Calculated properties

VFeO4 [#22]
functional: DFT-r2SCAN
remark: doubtful: it includes the strain energy of another functional's geometry
heat of formation: -2.05 eV/atom
measured: VFeO4 (P-1): formation enthalpy -277.72 kcal/mol (298 K)

Ge2BiSbTe5 [#160]
functional: rev-vdW-DF2
volume per atom: 31.3 Å³/atom

FeB-type TiB, +2.25% shear, axes [100] and [001]
functional: DFT-PBE
N(E) within ~0.2 eV of E_F: 0.511 states/eV per atom
strain energy: 3.031 meV atom⁻¹
shear stress component: 4.038 GPa

Pb3La5 [#193], +2.4% (0001) biaxial strain, out-of-plane dimension fixed
functional: DFT-r2SCAN
mean nearest-neighbour distance: 3.388 angstrom
shortest bond length from La to its first coordination sphere: 3.343 angstrom
maximum first-shell bond length around lanthanum: 4.301 angstrom

BiPbMg2Br3 [#123]
functional: DFT-PBE
N(E) within ~0.2 eV of E_F: 0.143 states/eV per atom

ZrSi4C3Ge2 [#160]
functional: rev-vdW-DF2
N(E) within ~0.2 eV of E_F: 0.326 states/eV per atom

ScInAl2N4 [P3m1]
functional: PET-OMAD-S (machine-learned potential)
C44: 52.58 GPa
Poisson's ratio (Voigt–Reuss–Hill average): 0.324
isotropic aggregate V_P: 7.471 km/s
transverse elastic wave velocity in the polycrystal: 3.815 km/s
θ_D^el: 546.9 K

Ni2ThGe2 [#139]
functional: AM05
lowest optical-branch frequency at the BZ center (negative for an imaginary mode): 49.42 cm^-1